1. MnLiF3 (R3c): r²SCAN+U net moment 0.00 μB per atom